Simulation summary

Formula & Space group & Method & Average volume per atom [Å³/atom] \\
\hline
Li4Au2PbSn & P-4m2 & r²SCAN & 17.7 \\